First-principles data

Calculations on neutral antisite In on the Sc sublattice (In_Sc) in InPt₂Sc₂ (P4/mbm, tetragonal) (simulation box of 30 atoms) with GGA-PBEsol yield an average DOS within approximately ±0.4 eV of the Fermi level of 0.601 states/eV per atom.
With SOGGA, we obtain for Ga₄Pt₃MnY₂ (P-4m2, tetragonal) an average DOS within approximately ±0.4 eV of the Fermi level of 0.578 states/eV per atom, a spin polarisation near the Fermi level of -10.42 % and a maximum atom-resolved spin moment of 2.929 μ_B.
With GGA-PBEsol, we obtain for neutral antisite In on the Ni sublattice (In_Ni) in InNiRhMg (F-43m, cubic) (simulation box of 32 atoms) an average DOS within approximately ±0.4 eV of the Fermi level of 0.471 states/eV per atom.
With TASK, we obtain for Ti on the Ta site (Ti_Ta) (site 2 of 2) in NbTa₂HfC₄ (Pmm2, orthorhombic) (on 1 of 8 sublattice sites) an average DOS within approximately ±0.4 eV of the Fermi level of 0.288 states/eV per atom.
Calculations on Pt₂TiS₂Se₄ (P-3m1, trigonal) with optB88-vdW yield an average DOS within approximately ±0.4 eV of the Fermi level of 0.361 states/eV per atom.
With LDA, we obtain for Ni2PTe2 (P63/mmc) an average DOS within approximately ±0.4 eV of the Fermi level of 0.562 states/eV per atom.
With r²SCAN, we obtain for a neutral Pt vacancy (V_Pt) in Pt₂Y₇Se₂ (Imm2, orthorhombic) (simulation box of 33 atoms) an average DOS within approximately ±0.4 eV of the Fermi level of 0.809 states/eV per atom.
With GGA-PBEsol, we obtain for H on the N site (H_N) in theta-TaN (P-6m2, hexagonal) (5.56% H substitution) an average DOS within approximately ±0.4 eV of the Fermi level of 0.225 states/eV per atom.
Calculations on W₃HfN₂ (P4mm, tetragonal) with rev-vdW-DF2 yield an average DOS within approximately ±0.4 eV of the Fermi level of 0.316 states/eV per atom.
With HSE, we obtain for a neutral Ga-on-Au antisite in Y3Au2Ga (P4/mmm) (24-atom cell) an average DOS within approximately ±0.4 eV of the Fermi level of 0.456 states/eV per atom.
Calculations on Cr substituting for Mn in TaMnIrRh (I-4m2) (1 in 8) with HSE (remark: doubtful: it relaxed to a cell whose proportions differ from the given one's by over 8%) yield an average DOS within approximately ±0.4 eV of the Fermi level of 0.302 states/eV per atom, a spin polarisation near the Fermi level of -13.90 %, a net spin magnetic moment per cell of 0.260 μ_B and a maximum atom-resolved spin moment of 4.358 μ_B.
Calculations on Zn on the Co site (Zn_Co) (site 9 of 11) in Pd₃Co₁₁ (P3m1, trigonal) (9.09% Zn substitution) with GGA-PBEsol yield an average DOS within approximately ±0.4 eV of the Fermi level of 0.899 states/eV per atom, a spin polarisation near the Fermi level of -52.82 %, a net spin magnetic moment per cell of 17.11 μ_B and a maximum atom-resolved spin moment of 1.790 μ_B.
With GGA-PBEsol, we obtain for Ag substituting for Au in L10 AuCu (P4/mmm) (12.5% Ag) an average DOS within approximately ±0.4 eV of the Fermi level of 0.286 states/eV per atom.
With r²SCAN, we obtain for Al on the Si site (Al_Si) in Ni₂NpSi₂ (I4/mmm, tetragonal) (on 1 of 16 sublattice sites) an average DOS within approximately ±0.4 eV of the Fermi level of 0.934 states/eV per atom, a spin polarisation near the Fermi level of -5.77 %, a net spin magnetic moment per cell of 1.078 μ_B and a maximum atom-resolved spin moment of 3.621 μ_B.
Calculations on Br on the F site (Br_F) (2-fold site) in TiRb₂F₅ (P4/mmm, tetragonal) (on 1 of 20 sublattice sites) with r²SCAN (remark: doubtful: the cells may differ in a second way, such as a distortion that only some of them made, so their differences needn't come from the stated change) yield an average DOS within approximately ±0.4 eV of the Fermi level of 0.075 states/eV per atom.
With HSEsol, we obtain for a neutral Ti-on-Zr antisite in ZrTi3N (Pm-3m) (35-atom cell) an average DOS within approximately ±0.4 eV of the Fermi level of 0.739 states/eV per atom.
Calculations on a neutral C interstitial in Hf4TiCN4 (I4/m) (30-atom cell) with HSE yield an average DOS within approximately ±0.4 eV of the Fermi level of 0.276 states/eV per atom.
With r²SCAN, we obtain for SnGa₄Zn₃Ca₂ (P-4m2, tetragonal) an average DOS within approximately ±0.4 eV of the Fermi level of 0.232 states/eV per atom.
Calculations on MoNb₆TaC₄ (P3m1, trigonal) with SG4 yield an average DOS within approximately ±0.4 eV of the Fermi level of 0.453 states/eV per atom.
With r²SCAN, we obtain for a neutral Ti vacancy (V_Ti) (site 1 of 2) in Ti₃Al₄C₆ (R-3m, rhombohedral) (simulation box of 52 atoms) an average DOS within approximately ±0.4 eV of the Fermi level of 0.234 states/eV per atom.
With vdW-DF3-opt1, we obtain for In₂Pt (Fm-3m, cubic) an average DOS within approximately ±0.4 eV of the Fermi level of 0.390 states/eV per atom.
With r2SCAN+rVV10, we obtain for Fe3InSnPb (Amm2) an average DOS within approximately ±0.4 eV of the Fermi level of 0.543 states/eV per atom, a spin polarisation near the Fermi level of -27.08 % and a maximum atom-resolved spin moment of 2.655 μ_B.
Calculations on a neutral Al vacancy (V_Al) (8-fold site) in Al₃NiRh₂ (P4/mmm, tetragonal) (simulation box of 24 atoms) with r2SCAN+rVV10 yield an average DOS within approximately ±0.4 eV of the Fermi level of 0.317 states/eV per atom.
With GGA-PBEsol, we obtain for Ca on the Np site (Ca_Np) in Sn₃Np (P4/mmm, tetragonal) (on 1 of 8 sublattice sites) an average DOS within approximately ±0.4 eV of the Fermi level of 1.621 states/eV per atom, a spin polarisation near the Fermi level of 11.10 %, a net spin magnetic moment per cell of 4.18 μ_B and a maximum atom-resolved spin moment of 3.714 μ_B.